First-principles data

HSE06 on r2SCAN geometries predicts that an In atom (bonded to 6 O; 3.79 Å from the defect) at an O vacancy holding two H (charge 0; as two H on metals; the missing O was bonded to 1 In and 2 Ga; nearest metals Ga at 1.9 Å, Ga at 2.0 Å, In at 2.5 Å, In at 3.1 Å and In at 3.3 Å) in amorphous In-Ga-O with In:Ga = 2:1 (remark: such values missed their lab check, which had only other elements; a learned potential made the glass) has a quadrupole coupling C_Q of ¹¹⁵In of -242 MHz.
PBEsol ΔSCF on r2SCAN+rVV10 geometries predicts that a C atom (bonded to H and 2 C; one of 5 alike) of intact adsorbed PhSH on dried a-SiO₂ slab with a free OH coverage of 1.4 nm⁻² and strained Si exposed at the surface (adsorbate coverage of 0.69 per nm²) (remark: not checked against measurements; one small patch, and a learned potential made the glass; the surface is metastable, as it has a lower form) has a core-level C 1s binding-energy shift (relative to C bonded to H and 2 C in gaseous PhSH, a mean over 5 such atoms) of 0.46 eV.
r2SCAN+rVV10 predicts that the reaction Zr-O + H2 → Zr-H + H-O of one molecule with one Zr-O bond in Zr₂Al₂O₇ with an amorphous structure (reaction at one typical 2.21 Å bond, where the attacked Zr has 7 O ligands and the departing O binds 2 Al and 1 Zr at 97° and 139° to that bond) (remark: this method missed its lab check on reaction energies; a learned potential made the glass; other bonds change too; the search is unsure in glasses with a metal; the attacked bond doesn't fully break) has a free energy of reaction (each gas at 1 bar, 25 °C) of 2.59 eV, a free energy of reaction (each gas at 1 bar, 400 °C) of 3.11 eV and a free energy of reaction (each gas at 1 bar, 900 °C) of 3.80 eV.
optB88-vdW//rev-vdW-DF2 gives CH₃I(ads) → CH₃(ads) + I(ads) on Si-terminated Mo₅Si₃(110) (remark: the same calculation in rev-vdW-DF2 missed its lab check) an activation barrier from the adsorbed reactant of 0.66 eV and an energy of the transition state relative to the gas-phase reactant of -0.24 eV.